First-principles data

Formula; Space group; Case; Method; Near-Fermi-level density of states (DOS, window half-width ≈ 0.2 eV) [states/eV per atom]
Au₅Al₃; #123; -; DFT-r2SCAN; 0.218
La₂ZnSb₄; #115; same cell size and shape as Y₂ZnSb₄; SCAN; 0.328
Pt₅ZnP; #123; under 10 GPa pressure; OFR2; 0.421
In₃Al₂P₅; #166; -; DFT-r2SCAN; 0.418